First-principles data

iridium diboride (space group Pmmn), Au as a dilute alloying solute by r²SCAN => Au solution enthalpy 2.86 eV, solution enthalpy ΔH$_{sol}$ of Au at the solid solubility limit 2.86 eV, ΔV per Au atom 3.7 Å^3